Calculations on the reaction O-H* + HfCl4 → O-HfCl3* + HCl at a full inhibitor layer of pivalic acid (bound by tBuCOOH + OH* → C5H9O2* + H2O; 2.8 per nm²), less one molecule per cell, on a-SiO₂ with a surface OH coverage of 4.1 per nm² (1.45 nm² supercell, gas pressure 10 Pa) with transition-state theory on HSE06-D3(BJ)//r2SCAN+rVV10 (remark: not checked against measurements; one patch of a glass that a learned potential made; the slab has a lower form; with estimated vibrations) yield a log10 of the net rate per site in s⁻¹ at 150 °C, ignoring competing reactions of 4.1, a log10 of the net rate per site in s⁻¹ at 250 °C, ignoring competing reactions of 4.1 and a log10 of the net rate per site in s⁻¹ at 350 °C, ignoring competing reactions of 4.0.